DFT results

1. CeTcSi (Pnma): r²SCAN states at the Fermi level 1.21 per eV per atom
2. Sc2CuAl3 (Pmm2): r²SCAN states at the Fermi level 0.59 per eV per atom
3. YZrIr2Ga4 (Amm2): r²SCAN states at the Fermi level 0.55 per eV per atom
4. Au5Ge2Bi2 (C2/m): r²SCAN states at the Fermi level 0.31 per eV per atom
5. Mg5In (Cmmm): r²SCAN states at the Fermi level 0.39 per eV per atom
6. LaFeGe3 (I4mm): r²SCAN states at the Fermi level 0.32 per eV per atom
7. Ta2IrSi2 (C2/m): r²SCAN states at the Fermi level 0.29 per eV per atom
8. Mg4Ag3Au2 (C2/m): r²SCAN states at the Fermi level 0.27 per eV per atom